Computed values

- diamond cubic Si in Fd-3m, interstitial Pt, in its lowest form at each charge: hybrid DFT (HSE06) (remark: a charge isn't stable at this strain) change in formation energy at -2% biaxial strain in the (001) plane in the most favourable orientation (charge +1, Fermi level at the valence band top) 253 meV, change in formation energy at +2% biaxial strain in the (001) plane in the most favourable orientation (charge +1, Fermi level at the valence band top) -106 meV, change in formation energy at -1% strain under uniaxial stress along [110] in the most favourable orientation (charge +1, Fermi level at the valence band top) 91 meV